Ag2GaAlO4 (space group I-4); r2SCAN; static dielectric constant: 10.4
La2ZnIrO6 (space group P21/c); PBEsol+U; static dielectric constant: 24.1
calcite-type CMnO₃; PBEsol+U; static dielectric constant: 9.5; vs measured: static permittivity = 6.8 (rhodochrosite)
Cr₄F₁₁O (space group P1); r2SCAN+U and HSE06; static dielectric constant: 6.1
rhombohedral CdO₄U; r2SCAN; static dielectric constant: 21.6
CaCr2O7 (space group P21); r2SCAN; static dielectric constant: 6.0
GeI₂ (space group R-3m); r2SCAN and r2SCAN+rVV10; static dielectric constant: 37.6
F₁₅ScZr₃ (space group R-3c); r2SCAN; static dielectric constant: 10.4